## Zn4S3Te (R3m)
r2SCAN results
lattice parameter a: 3.942 angstrom
c-axis length: 77.34 angstrom

## NiRhFeMo (I-4m2)
PBEsol results
lattice parameter a: 3.642 angstrom
c-axis length: 7.533 angstrom
mass density: 10.42 g/cm^3
average nearest-neighbor distance: 2.575 angstrom
shortest interatomic contact: 2.575 angstrom

## AlCuSTe (I212121), Si incorporated on the Al sublattice (Si_Al), 1-in-8 replacement
r2SCAN results
lattice parameter a: 5.710 angstrom
lattice parameter b: 5.702 angstrom
c-axis length: 11.12 angstrom
average distance from the impurity site to the 4 nearest atoms: 2.492 angstrom
volumetric strain based on volume per atom: 0.161 %

## Cu4ZrMg3 (R-3m), Ti incorporated on the Zr sublattice (Ti_Zr), 1-in-4 replacement
r2SCAN results
lattice parameter a: 4.435 angstrom
c-axis length: 21.88 angstrom
average distance from the impurity site to the 8 nearest atoms: 2.618 angstrom
volumetric strain based on volume per atom: -1.408 %

## Cu3AsSSe3 (Cm), Bi incorporated on the As sublattice (Bi_As), 1-in-4 replacement
r2SCAN results
lattice parameter a: 7.802 angstrom
lattice parameter b: 7.824 angstrom
c-axis length: 6.751 angstrom
average distance from the impurity site to the 4 nearest atoms: 2.686 angstrom
volumetric strain based on volume per atom: 2.485 %

## palladium silicide (P-62m), Mn incorporated on the Si sublattice (Mn_Si) (site 1 of 2), Mn doping level: 11.1%
r2SCAN results
lattice parameter a: 6.474 angstrom
c-axis length: 3.554 angstrom
average distance from the impurity site to the 9 nearest atoms: 2.569 angstrom
volumetric strain based on volume per atom: 1.618 %

## GeBi4Te7 (P-3m1)
r2SCAN+rVV10 results
lattice parameter a: 4.360 angstrom
c-axis length: 24.42 angstrom
measured: a = 4.352 Å (hexagonal)

## KAgSe (P4/nmm)
PBEsol results
lattice parameter a: 4.441 angstrom
c-axis length: 7.645 angstrom
mass density: 4.977 g/cm^3
average nearest-neighbor distance: 2.932 angstrom
average distance between Ag and its 4 nearest neighbours: 2.758 angstrom
measured: a = 4.52, c = 7.59 Å (PbFCl type, X-ray diffraction), density 4.84 g/cm³ (PbFCl type, X-ray density, X-ray diffraction)

## SrCa2As2 (P-3m1), Mg substituting for Ca, 1 in 12
r2SCAN results
lattice parameter a: 4.780 angstrom
c-axis length: 7.625 angstrom
average distance from the impurity site to the 4 nearest atoms: 2.809 angstrom
volumetric strain based on volume per atom: -1.395 %

## Al3InAs4 (P-4m2), Ge incorporated on the As sublattice (Ge_As) (site 1 of 5), Ge doping level: 6.25%
r2SCAN results
lattice parameter a: 4.062 angstrom
c-axis length: 23.47 angstrom
average distance from the impurity site to the 4 nearest atoms: 2.605 angstrom
volumetric strain based on volume per atom: 0.073 %

## Ba2LaTi3O9 (P2/m), Hf substituting for Ti (site 2 of 2), 1 in 6
r2SCAN results
lattice parameter a: 5.672 angstrom
lattice parameter b: 3.999 angstrom
c-axis length: 8.958 angstrom
average distance from the impurity site to the 6 nearest atoms: 2.061 angstrom
volumetric strain based on volume per atom: 2.439 %

## ZnPt2MgBa (I-4m2), Au incorporated on the Pt sublattice (Au_Pt), 1-in-10 replacement
r2SCAN results
lattice parameter a: 4.324 angstrom
c-axis length: 11.69 angstrom
average distance from the impurity site to the 5 nearest atoms: 2.749 angstrom
volumetric strain based on volume per atom: 0.999 %